DFT results

r²SCAN+rVV10 run on a-SiO2 surface at a coverage of 4.1 OH/nm², band of the Si-O stretch of OH bonded to Si (mixed with the bend of OH bonded to Si; motion of the slab's own bonds; the higher in wavenumber of 2 such; one mode per cell) at the reacting site before the step O-H* + SiMe2(NMe2)2 → O-SiMe(NMe2)2* + CH4, computational cell 1.5 nm² in area (remark: such values missed their lab check in r2SCAN+rVV10; one small patch, and a learned potential made the glass) finished: harmonic wavenumber = 1063 cm⁻¹
rev-vdW-DF2 run on a-InGaZnO4 surface at a coverage of 6.9 OH/nm², band of the bend of NH bonded to C and Si (mixed with the antisymmetric deformation of CH3 bonded to C; the higher in wavenumber of 2 such; one mode per cell) at the reacting site before the step O-SiH2(NHtBu)* + H2O → O-SiH2(OH)* + tBuNH2 (earlier: SiH2(NHtBu)2 binds at O-H and loses NHtBu as tBuNH2), computational cell 1.2 nm² in area (remark: such values missed their lab check in r2SCAN+rVV10; one small patch, and a learned potential made the glass) finished: harmonic wavenumber = 1396 cm⁻¹
r²SCAN+rVV10 run on silicon (111) surface terminated with one OH group per outermost atom, band of the antisymmetric C-H stretch of CH3 bonded to Si (6 modes per cell) at the reacting site after the step O-H* + SiMe3(NMe2) → O-SiMe3* + HNMe2, computational cell 1.2 nm² in area (remark: an idealized termination; the product may have lower forms) finished: mean harmonic wavenumber weighted by IR intensity = 3098 cm⁻¹, anharmonic frequency (Morse estimate) = 2970 cm⁻¹, harmonic wavenumber with deuterium substituted for hydrogen = 2291 cm⁻¹
rev-vdW-DF2 run on clean (0001) surface of ruthenium, band of the rock of CH3 bonded to Ga (the lower in wavenumber of 2 such; 3 modes per cell) at the reacting site after the step GaMe3 → GaMe2* + Me*, computational cell 1.0 nm² in area (remark: such values missed their lab check in r2SCAN+rVV10; the product may have lower forms) finished: mean harmonic wavenumber weighted by IR intensity = 651 cm⁻¹